Q: What does optB88-vdW give for La substituting for Ca in Cs2Ca2PAs (P4mm) (1 in 8) (remark: doubtful)?
A: The net spin magnetisation per cell is 0.004 μB and the maximum site-projected spin moment is 0.000 μB.

Task: estimate the HSE06 result for neutral interstitial K (K_i) in K2PtCl6-type K2RuBr6 (36 atoms/cell).
Answer: net spin magnetisation per cell 7 μB and maximum site-projected spin moment 1.581 μB

Q: What does r²SCAN give for a neutral Fe vacancy defect (Vac_Fe) in tetragonal CsFeF4 (P4/nmm, #129) (24 atoms/cell) (remark: not the ground state)?
A: The net spin magnetisation per cell is 14 μB and the maximum site-projected spin moment is 4.284 μB.

Q: What does r²SCAN+rVV10 give for neutral Ru on the Ni site (Ru_Ni) (next to 11 Ni and 1 Ru) in tetragonal RuNi8 (I4/mmm, #139) (27 atoms/cell) (remark: doubtful)?
A: The net spin magnetisation per cell is 22.95 μB.

Q: What does M05 give for a neutral As vacancy defect (Vac_As) (site 1 of 2) in monoclinic Ga6NP3As2 (Pm, #6) (24 atoms/cell) (remark: doubtful)?
A: The net spin magnetisation per cell is 0.000 μB and the maximum site-projected spin moment is 0.000 μB.

Q: What does AM05 give for Ag substituting for Mg (site 3 of 3) in Mg5ZnO6 (R3) (1 in 20)?
A: The net spin magnetisation per cell is 0.998 μB and the maximum site-projected spin moment is 0.348 μB.

Task: estimate the mTASK result for Ce substituting for La (Ce_La) in double perovskite MgLa2TiO6 (1 in every 8 substituted).
Answer: net spin magnetisation per cell 1 μB and maximum site-projected spin moment 0.925 μB

Task: estimate the MS2 result for Nb substituting for Cd in zinc-blende CdTe (F-43m) (25% Nb).
Answer: net spin magnetisation per cell 2.93 μB and maximum site-projected spin moment 1.712 μB

Task: estimate the PBEsol result for a neutral Rh vacancy defect (Vac_Rh) in rhombohedral RhNiCu2 (R-3m, #166) (36 atoms/cell) (remark: doubtful).
Answer: net spin magnetisation per cell 3.746 μB

Q: What does r²SCAN give for Bi substituting for Se (Bi_Se) in a sheet of MgPSe3 (1 in every 24 substituted)?
A: The net spin magnetisation per cell is 1 μB and the maximum site-projected spin moment is 0.270 μB.

Q: What does MS0 give for Cu substituting for Ti (Cu_Ti) in Ruddlesden-Popper strontium orthotitanate (1 in every 5 substituted)?
A: The net spin magnetisation per cell is 1 μB and the maximum site-projected spin moment is 0.391 μB.

Q: What does PBEsol give for a neutral Cl vacancy defect (Vac_Cl) in rhombohedral NaICl2 (R-3m, #166) (28 atoms/cell) (remark: doubtful)?
A: The net spin magnetisation per cell is 0.390 μB and the maximum site-projected spin moment is 0.092 μB.

Q: What does PBEsol give for neutral Ti on the Cu site (Ti_Cu) in cubic TiRhCuSn (F-43m, #216) (32 atoms/cell) (remark: doubtful: the moment doesn't fit the electron count, so bands are partly filled on this k-mesh)?
A: The net spin magnetisation per cell is 1.716 μB and the maximum site-projected spin moment is 0.946 μB.

Q: What does MGGAC give for a neutral Mn vacancy in MoMnF5 (C2/c) (28-atom cell)?
A: The net spin magnetisation per cell is 5.005 μB and the maximum site-projected spin moment is 4.619 μB.

Task: estimate the PBEsol result for triclinic Ba3Mn3Zn3Se8S (P1, #1) (middle pair) (remark: not the ground state).
Answer: net spin magnetisation per cell 30 μB, maximum site-projected spin moment 4.432 μB and defect pairing energy (negative when pairing is favourable) -0.002 eV

Task: estimate the r²SCAN result for a neutral H vacancy defect (Vac_H) in tetragonal RbK2H2F (I4/mmm, #139) (30 atoms/cell).
Answer: net spin magnetisation per cell 1.001 μB and maximum site-projected spin moment 0.021 μB